Calculated properties

We ran r2SCAN+rVV10 on a regular arsenic-arsenic bond near the interface of Al2O3 with the arsenic-terminated (001) face of In0.5Ga0.5As (1.2 Å into the In0.5Ga0.5As from interface 1, the upper As-terminated (001) face of In0.5Ga0.5As against Al2O3, total charge 0, reaction: among the atoms of As-As + HCl, a step that breaks As-As and As-H and forms As-As and As-H) (remark: one path at one site in one model; a more direct path may be much lower; not checked against measurements) and found that its forward barrier height is 1.63 eV and its reverse energy barrier is 2.39 eV. We ran r2SCAN on an O vacancy near the SiO2/Si(001) interface (model 3) (0.9 Å into the Si from interface 1, total charge 0, reaction: Si-Si + H2 → Si-H + H-Si) (remark: one path at one site in one model; not checked against measurements) and found that its forward barrier height is 1.48 eV, its reverse energy barrier is 2.03 eV and its ΔE = E_final − E_initial is -0.55 eV. We ran HISS on a regular Si-O bond near the interface of SiO2 on Si0.5Ge0.5(001) strained to Si (0.6 Å into the Si0.5Ge0.5 from interface 1, total charge 0, reaction: Si-O + NH3 → Si-NH2 + H-O) (remark: one path at one site in one model; the bonds that change differ from those named; not checked against measurements) and found that its forward barrier height is 1.76 eV, its reverse energy barrier is 0.32 eV and its ΔE = E_final − E_initial is 1.44 eV. We ran r2SCAN+rVV10 on a near-interface C dangling bond with three Si neighbours at nitrided SiO2 on the (0001) and (000-1) faces of 4H-SiC (0.9 Å into the 4H-SiC from interface 2, the C face, (000-1), of 4H-SiC against nitrided SiO2, total charge 0, reaction: C-H + H′2 → C-H′ + HH′) (remark: one path at one site in one model; the same calculation in HSE06 missed its lab check) and found that its forward barrier height is 2.44 eV, its reverse energy barrier is 2.45 eV and its ΔE = E_final − E_initial is 0.00 eV.